* LaCoRhSi2 [I-4m2]: r²SCAN calculated band gap 0.0 eV
* YTiBO$_5$ [C2/c]: HSE calculated band gap 4.4 eV
* Sc$_4$CO$_3$ [Pm$\bar{3}$m]: HSE calculated band gap 0.0 eV
* K$_2$H$_2$P$_2$O$_6$·H$_2$O [P2$_1$/c]: HSE calculated band gap 6.7 eV
* CsAg2HfF8 [C2/m]: r²SCAN calculated band gap 0.4 eV
* TlNd(SeO$_4$)$_2$ [C2/m]: HSE (remark: 4f levels left out) calculated band gap 5.4 eV
* KSO$_3$Cl [P$\bar{3}$m1]: r²SCAN calculated band gap 4.8 eV
* LaPd$_3$Au$_9$ [C2/m]: HSE calculated band gap 0.0 eV
* Cs2PaCl2F4 [C2/m]: HSE calculated band gap 3.6 eV
* PdCu2Au2 [Cmc21]: HSE calculated band gap 0.0 eV
* Ga2VI8 [C2/m]: HSE calculated band gap 2.5 eV
* Pd$_4$Au$_3$Al [I4/mmm]: HSE calculated band gap 0.0 eV
* Bi2FeO6 [P42/mnm]: HSE calculated band gap 0.0 eV
* Sr$_2$PrSbO$_6$ [P2$_1$/c]: HSE (remark: 4f levels left out) calculated band gap 5.5 eV
* Y$_2$Ni$_7$Al$_{12}$ [P$\bar{6}$]: r²SCAN calculated band gap 0.0 eV
* CaY$_6$Se$_8$ [Fm$\bar{3}$m]: r²SCAN+rVV10 calculated band gap 0.0 eV
* Pu2NI3 [C2/m]: HSE calculated band gap 1.2 eV
* KGa$_3$ [I$\bar{4}$m2]: HSE calculated band gap 0.6 eV
* K$_5$H$_3$S$_5$O$_{14}$ [C2/m]: HSE calculated band gap 5.2 eV
* Sr$_3$Ag$_2$In [P4/mmm]: r²SCAN calculated band gap 0.0 eV
* Y$_3$NS$_3$ [P2$_1$/c]: HSE calculated band gap 3.2 eV
* CsHgBr2F [P21/m]: r²SCAN+rVV10 calculated band gap 2.4 eV
* Cu$_2$Al$_2$Te$_3$Se [C2]: r²SCAN+rVV10 calculated band gap 1.4 eV
* C$_5$H$_4$CdN$_{10}$ [P$\bar{1}$]: HSE calculated band gap 3.6 eV